B3LYP-D4/C-PCM predicts that the intermediate in the aqueous cleavage of the Si-Br bond of Si(SiH3)3-Br (a cluster model of silicon after a halogen's etch) by HF2⁻ (1 further explicit water, etchant at 1 mol/L, associative path; at this point: adduct) has a distance between the central Si and the leaving Br of 2.815 Å, a new Si–F bond length of 1.783 Å and an angle subtended at the central atom by the added group and the leaving group of 180 °.